At the MACE-MPA-0 (machine-learned potential) level, a substitutional Zr impurity (Zr_Ag) in 2H-Ag (1 out of 36) shows an energy of substitution of 0.26 eV.
At the DFT (LDA) level, a Cu atom occupying a Co lattice site (Cu_Co) in Al3Co2 [I4/mmm, no. 139] (1 out of 10) (remark: doubtful: it includes the strain energy of another functional's geometry) shows an energy of substitution of 1.02 eV.
According to AM05, a Sb atom occupying a Se lattice site (Sb_Se) (site 3 of 3) in ordered PbS0.625Se0.375 [Cm, no. 8] (x_Sb = 16.7%) has a calculated E_gap (HOMO-LUMO) of 0.000 eV.
At the DFT (r2SCAN) level, the (110) surface of Ta3Ni2 [I4/mmm] (6.7 Å film) shows a density of electronic states g(E) within roughly 0.2 eV on either side of the Fermi level of 1.227 states/eV per atom.